DFT results

1. H-passivated Si(110) with a single H bonded to every outermost Si atom, reaction Si-H* + B2H6 → Si-B2H5* + H2, 1.25 nm² surface unit cell: r2SCAN+rVV10 length of the new B-Si bond in the product 2.02 Å
2. adsorbate-free Si(001)-(2×1) with one Sb atom immediately below the reaction site, reaction BH3(g) → BH2* + H* (dissociative adsorption) at the two atoms of one dimer (bare Si and bare Si), surface cell area 2.36 nm²: r2SCAN+rVV10 length of the new B-Si bond in the product 1.94 Å, length of the new H-Si bond in the product 1.50 Å
3. Si(001) 2×1 surface, H-terminated away from the reaction site, with one Ga atom in the nearest top-layer site of the same kind not bonded to the reaction site, reaction B2H6(g) → BH3* + BH3(g) (dissociative adsorption) at the two atoms of one dimer (bare Si and bare Si), no H on Ga, 2.36 nm² surface cell: r2SCAN+rVV10 length of the new B-Si bond in the product 2.26 Å
4. clean Si0.5Ge0.5(001)-2×1, strained to the lattice of Si (−2.0%), reaction BH3(g) → BH2* + H* (dissociative adsorption; BH2 goes to the Si atom and H to the Ge atom) at the two atoms of one dimer (bare Si and bare Ge), 2.36 nm² cell: r2SCAN+rVV10 (remark: one random arrangement of the alloy) length of the new B-Si bond in the product 1.94 Å, length of the new H-Ge bond in the product 1.54 Å
5. 4H-SiC (0001) surface with the remaining sites H-covered, reaction BH3(g) → BH2* + H* (dissociative adsorption) at two neighbouring top atoms (bare Si and bare Si), surface cell area 0.98 nm²: r2SCAN+rVV10 length of the new B-Si bond in the product 2.03 Å, length of the new H-Si bond in the product 1.50 Å